Formula & Space group & Case & Method & Remark & Result & experiment \\
\hline
Cd3Hg2SeTe4 & R3m & (11-20) surface, 9.1 Å film & N12-SX & - & ionization potential 5.42 eV & - \\
Mo3ReS6Te2 & Pmm2 & substitutional Cl on the S site (site 2 of 3), 16.7% Cl & LDA & - & density of states N(E) averaged over approximately EF ± 0.4 eV 0.269 states/eV per atom & - \\
beta-LiPb & - & neutral Pb on the Li site, 32-atom cell, Pb-rich & HSE & doubtful: it includes the strain energy of another functional's geometry & E_form 0.63 eV & - \\
LaY4Ag & P4/mmm & substitutional Cd on the Ag site, 1 in 4 & LDA & doubtful: it includes the strain energy of another functional's geometry & energy of substitution -0.05 eV & - \\
In3GaPSb3 & Cm & - & SevenNet-l3i5 (machine-learned potential) & - & ΔHf -0.16 eV/atom & - \\
BaAuSn & - & (11-20) surface slab, about 12 Å thick & TM & - & density of states N(E) averaged over approximately EF ± 0.2 eV 0.611 states/eV per atom & - \\
Fe6Cr2MoMn3 & Immm & - & r²SCAN & doubtful & ΔHf 0.20 eV/atom & - \\
CuAl2-type AgIn2 & - & (100) surface, 6.8 Å film & HSE & - & calculated bandgap energy 0.00 eV & bulk AgIn2 (C16, I4/mcm): band gap 0 eV (a metal, no gap) \\
La2RhNi3Si4 & P-4m2 & neutral Si monovacancy (site 1 of 3), 30-atom cell, from the pure elements & WC & doubtful: it includes the strain energy of another functional's geometry & E_form 2.63 eV & - \\
HfTi4C5 & I4/mmm & (110) surface, 8.7 Å film & GGA-PBEsol & - & surface energy γ 1.84 J m⁻² & - \\
As2PS6 & P-31m & - & r²SCAN+D3(BJ) & - & cell volume per atom 20.1 A^3/atom & - \\
Ni3Al & Pmmn & (001) surface, 4.3 Å film & LDA & doubtful: it includes the strain energy of another functional's geometry & surface energy γ 2.39 J m⁻² & - \\
CsRbCdPb & Ama2 & - & r²SCAN & - & cell volume per atom 45.6 A^3/atom & - \\
MoO3-II & P21/m & Au substituting for Mo, 1 in 8 & r²SCAN+rVV10 & - & a-axis length 3.824 Å; lattice constant b 3.733 Å; c lattice constant 7.083 Å; doped-site bond distance d_avg, averaged over the 4 nearest neighbours 1.947 Å; per-atom volume change ΔV/V0 -0.571 % & - \\
Mg2STe & R3m & - & r²SCAN & - & calculated bandgap energy 2.09 eV & - \\
SrAuP & I4_1md & (100) surface, 8.5 Å film & GGA-PBEsol & - & density of states N(E) averaged over approximately EF ± 0.2 eV 0.369 states/eV per atom & - \\
Al4Zr2C5 & R-3m & substitutional Bi on the Zr site, 1 in 6 & MS-PBEl & doubtful: it includes the strain energy of another functional's geometry & energy of substitution 6.99 eV & - \\
Sr2FeNbO6 & P2_1/c & (010) surface, 8.3 Å film & GGA-PBEsol & not the ground state; doubtful & CBM depth below vacuum 4.06 eV & - \\
MoPd2 & R-3m & (0001) surface, 6.7 Å film & PET-OMAD-S (machine-learned potential) & - & surface energy γ 1.13 J m⁻² & - \\
Ag2ClBr & Fmm2 & (110) surface, 8.1 Å film & GGA-PBEsol & - & calculated minimum direct band gap 2.070 eV & - \\
SrAu3Si2 & C2/m & (100) surface, 14.6 Å film & HISS & - & work function 3.80 eV & - \\
Ti3Si5C8 & P3m1 & - & HSE & - & ΔHf -0.20 eV/atom & - \\
TaNb8 & I4/mmm & neutral Nb vacancy (next to 8 Nb), 27-atom cell, Ta-rich & HSE & doubtful: it includes the strain energy of another functional's geometry & E_form 3.11 eV & - \\
In2Ga2S3Te & P3m1 & neutral In monovacancy (site 1 of 2), 32-atom cell & r²SCAN+D4 & - & largest single-site spin moment (m_max) 0.100 Bohr magnetons & - \\